Calculated properties

Compound & Symmetry & Case & Theory & Remark & Result \\
\hline
Cs2AgF5 & P4/mmm & - & HSE06 & - & enthalpy of formation -1.99 eV atom⁻¹ \\
Sr3InCrO6 & R-3c & Si_In defect, substituted fraction x = 1/4 & PBEsol & not the ground state; doubtful: the moment doesn't fit the electron count, so bands are partly filled on this k-mesh & total magnetization of the cell 11.52 Bohr magnetons; maximum site-projected spin moment 2.369 Bohr magnetons \\
Ti8Ir2Ga(0 0 1) & C2/m & 11.9-Å-thick slab & PBEsol & - & specific surface energy 2.59 J m⁻² \\
In4GaAlP6 & P3m1 & neutral P vacancy (site 4 of 6), 48-atom cell & PBEsol & doubtful & total magnetization of the cell 0.109 Bohr magnetons; maximum site-projected spin moment 0.015 Bohr magnetons \\
NbPt6Ni2 & C2/m & - & MACE-MPA-0 (machine-learned potential) & - & lowest optical-branch frequency at the BZ center (negative for an imaginary mode) 89.77 cm^-1 \\
Sc2PdAu & P4/mmm & (110) surface, 9.4 Å film & r2SCAN & doubtful & DOS near E_F (about ±0.2 eV) 0.789 states/eV per atom \\
Fe5CoPd4 & Pmmm & - & EAM (force field) & - & Debye temperature derived from elastic moduli 322.8 K \\
SrCuNiF6 & C2 & - & HSE06 & - & calculated bandgap 4.39 eV \\
Mo2VReS8 & Imm2 & - & r2SCAN+rVV10 & doubtful: it includes the strain energy of another functional's geometry & enthalpy of formation -1.03 eV atom⁻¹ \\
Sr2Ga3(1 0 0) & Fdd2 & 13.0-Å-thick slab & SG4 & doubtful: it includes the strain energy of another functional's geometry & specific surface energy 0.78 J m⁻² \\
Al8PAs5Sb2 & Pm & neutral Sb_As defect (site 4 of 5), 48-atom cell, chemical potentials of the pure elements & MS-B86bl & doubtful: it includes the strain energy of another functional's geometry & formation energy E_f 0.95 eV \\
FePd2Ni6 & C2/m & - & MACE-MPA-0 (machine-learned potential) & - & enthalpy of formation -0.02 eV atom⁻¹ \\
Bi2Te3 & R3m & sheet, 3 layers & r2SCAN+D4 & - & conduction-band effective mass 0.10 m0 \\
SrIn2Bi & - & (100) film, ~10 Å thick, indexed on the ordered crystal's axes, outermost In replaced by Al & HISS+SOC & - & DOS near E_F (about ±0.2 eV) 0.427 states/eV per atom \\
Y5PdAl4(1 1 0) & P4/mmm & 7.5-Å-thick slab & PBEsol & - & electron work function 3.68 eV \\
Ta6Nb5 & C2/m & - & rev-vdW-DF2 & - & DOS near E_F (about ±0.4 eV) 1.354 states/eV per atom \\
Ca6Pt5Ag(0 1 0) & Cmmm & 14.6-Å-thick slab & HSE06 & - & DOS near E_F (about ±0.2 eV) 0.161 states/eV per atom \\
Sr2MgIr4Sb3 & P-4m2 & Sn_Sb defect (5-fold site), substituted fraction x = 1/12 & r2SCAN-L & - & substitution energy E_sub 0.10 eV \\
K2CdSnS4(1 0 0) & I-42m & 15.4-Å-thick slab & LDA & - & E_vac − E_VBM 6.25 eV \\
Hf2PdP2 & P6_3/mmc & - & PBEsol & - & cell volume per atom 16.6 Å³ per atom \\
GaAl3P2As2 & Amm2 & - & PBEsol & - & conduction-band effective mass 0.32 m0 \\
LiAgHgSiSe4 & Pc & - & PET-MAD-S 1.6 (machine-learned potential) & - & enthalpy of formation -0.59 eV atom⁻¹ \\
TlTaF6 & R-3m & - & PBEsol & - & enthalpy of formation -3.02 eV atom⁻¹ \\
Ce2Ru2Al & - & (010) film, ca. 10 Å thick, outermost cerium exchanged for lanthanum & r2SCAN & - & DOS near E_F (about ±0.2 eV) 0.869 states/eV per atom \\
YbOs2 & P63/mmc & - & r2SCAN+SOC & - & DOS near E_F (about ±0.4 eV) 3.176 states/eV per atom \\
Ir3Ni & P4/mmm & neutral Ni_Ir defect (next to 12 Ir), 32-atom supercell & r2SCAN+SOC & - & DOS near E_F (about ±0.4 eV) 1.106 states/eV per atom \\
Sc2RhPd & Immm & - & HSE06 & - & calculated bandgap 0.00 eV \\
In3GaSe4 & Cm & Al substituting for In (site 3 of 3), 1 in 12 & r2SCAN+D3(BJ) & - & calculated maximum gap around the Fermi energy 0.998 eV; calculated energy separation between the highest filled and lowest empty states 0.998 eV \\
Ag2MnF5 & C2/c & Hg substituting for Ag, 1 in 8 & r2SCAN & - & substitution energy E_sub 0.67 eV \\
V7Co6 & R-3m & (10-11) surface, 11.9 Å film & MACE-MPA-0 (machine-learned potential) & - & specific surface energy 2.66 J m⁻² \\
Nb2CSSe & P3m1 & sheet, 3 layers & HSE06+D3(BJ) & doubtful & electron work function 5.09 eV \\
kappa-Co3AlC & - & Si_Al defect, 25% Si-doped & r2SCAN+rVV10 & - & DOS near E_F (about ±0.4 eV) 0.663 states/eV per atom \\